1. ClO⁻-mediated Ge–Ge bond oxidation of the Ge model cluster GeH<sub>2</sub>(GeH<sub>3</sub>)–GeH<sub>3</sub> in water, 3 further explicit waters, etchant at 1 mol/L, one-step oxidation: B3LYP-D4/C-PCM (remark: this method missed its lab check; ωB97M-V's barriers for Ge and SiGe are far above those from measured etch rates) G(top) − G(bottom) at 25 °C for the two points that set the ωB97M-V barrier 109.3 kJ/mol